Cd4TeSeS2 (I-4) by G0W0 with spin-orbit coupling → computed VBM–CBM gap 1.78 eV
Hf3Si (P42/n), compare: mixture by DFT (LDA) → computed LDA band gap 0.00 eV
NbIr2 (I41/amd), (116) surface by DFT (r2SCAN) → fluorine adsorption energy calculated with the r²SCAN functional -1.585 eV
ZnNiSi2O6 (C2/c), neutral O monovacancy by r2SCANh → change in net spin moment caused by a single vacancy 0.00 μB
Sm3Cu4Ge4 (Immm) by DFT (r2SCAN) → heat of formation -0.68 eV atom⁻¹
calcite-type MgCO3(10-14) slab by band alignment in G0W0 (on r2SCAN's bands) → G₀W₀ ionization energy (IE) of the lowest-energy facet 9.76 eV, E_vac − E_CBM (G0W0, most stable face) 0.60 eV
NbO(AsO4) (P4/n), neutral O monovacancy, O-rich chemical potentials by DFT (r2SCAN) → formation energy 2.51 eV
In3GaO6 (Ia-3), H in an interstitial position by a hydrogen-like model (on r2SCAN's band mass) (remark: a hydrogen-like estimate) → donor energy level below the bottom of the conduction band 0.02 eV, ionization energy of the deepest defect level, measured from the nearer band edge 0.02 eV